compound & system & method & remark & q_Bader(attacked Al) [e] & partial charge (Bader) on the leaving O [e] \\
\hline
glassy Al3O3N & reaction Al-O + HBr → Al-Br + H-O of one molecule with one Al-O bond, at one 1.79 Å bond picked as typical, with the attacked Al bonded to 2 O and 2 N, and the leaving O to 3 Al at angles of 119° and 139° to the bond, before the molecule comes & r2SCAN+rVV10 & a learned potential made the glass & 2.44 & -1.68 \\